Computed values

Ag2SnGeSi2P6 (space group P1), P1 order with 50% unlike pairs by LDA (remark: doubtful: it includes the strain energy of another functional's geometry) -> ΔE relative to the P1 ordered structure (71% unlike pairs) -1.044 meV/atom